| Compound | Space group | System | Functional | Remark | Defect formation energy [eV] |
|---|---|---|---|---|---|
| tetragonal AlNb<sub>2</sub>Zr | P4/mmm | neutral Zr vacancy defect, 32-atom cell, from the pure elements | HSE06 hybrid DFT | doubtful: it includes the strain energy of another functional's geometry | 3.3 |